Formula  Space group  Method  Result
Li3AmO4  I4/mmm  r2SCAN  E$_{form}$ -2.37 eV/atom
MgH4S2Cl2  C2/m  r2SCAN+rVV10  m*$_{DOS}$ (electrons) 0.40 m₀; effective density of states in the conduction band at 300 K 6.3e+18 cm^-3; spacing of the two lowest CBs 0.54 eV; hole effective mass 1.2 m₀; hole density-of-states effective mass 1.6 m₀; hole effective density of states (Nv) at 300 K 5.3e+19 cm^-3